Computed values

Calculations on BaZn2SiGeO7 (P21/m) with PBEsol yield an E_mix (ref. BaZn2Si2O7 and BaZn2Ge2O7, both Cmcm) of 0.162 meV atom⁻¹.